First-principles data

compound	system	method	remark	result
H-passivated Si(001)-(2×1)	reaction Si3H8(g) + H* → SiH3* + Si2H6(g) (exchange with a surface group; the molecule's Si atom gives one of its own H atoms to the leaving group, and takes the surface's) at a surface Si atom, 2.36 nm² slab cell	transition-state theory on HSE06-D3(BJ)//r2SCAN+rVV10	not checked against measurements	log10 of the reaction rate per free site in s⁻¹ from the gas at 1 Torr and 400 °C -8.2; log10 of the reaction rate per free site in s⁻¹ from the gas at 1 Torr and 600 °C -6.1; log10 of the reaction rate per free site in s⁻¹ from the gas at 1 Torr and 800 °C -4.6; log10 of the reaction rate per free site in s⁻¹ from the gas at 1 Torr and 1000 °C -3.6; lg(k/s⁻¹), adsorbed state → TS, at 400 °C -0.9; lg(k/s⁻¹), adsorbed state → TS, at 600 °C 2.2
α-cristobalite SiO2(101) terminated by 4.9 non-geminal single silanol groups per nm²	reaction O-WF5* + H2O → O-WF4(OH)* + HF (co-reactant's ligand exchange; following O-H* + WF6 → O-WF5* + HF; the grafted W is bonded to one O of the surface), 1.63 nm² slab cell	transition-state theory on HSE06-D3(BJ)//r2SCAN+rVV10	r2SCAN+rVV10 missed its lab check on barriers	log10 of the reaction rate per free site in s⁻¹ from the gas at 1 Torr and 100 °C -2.5; log10 of the reaction rate per free site in s⁻¹ from the gas at 1 Torr and 200 °C -2.0; log10 of the reaction rate per free site in s⁻¹ from the gas at 1 Torr and 300 °C -1.6; log10 of the reaction rate per free site in s⁻¹ from the gas at 1 Torr and 400 °C -1.4; lg(k/s⁻¹), adsorbed state → TS, at 100 °C -0.5; lg(k/s⁻¹), adsorbed state → TS, at 200 °C 1.8